Task: estimate the HISS result for a Si vacancy near the interface of SiO2 on the polar faces of 4H-SiC (3.2 Å into the 4H-SiC from interface 1, the Si face, (0001), of 4H-SiC against SiO2) (remark: one site in one model; the defect moves or rebonds away from this site; the same calculation in HSE06 missed its lab check).
Answer: transition level above valence band of 4H-SiC (+2/+1) 1.32 eV and transition level above valence band of 4H-SiC (+1/-1) 2.01 eV

Q: What does r2SCAN give for V_O near the Al2O3/4H-SiC(0001) interface (0.5 Å into the amorphous Al2O3 from interface 2, the C face, (000-1), of 4H-SiC against Al2O3, at a site bonded to 1 Al + 1 C) (remark: one site in one model; one charge is only metastable; the same calculation in HSE06 missed its lab check)?
A: The transition level above valence band of 4H-SiC (+1/0) is -0.26 eV.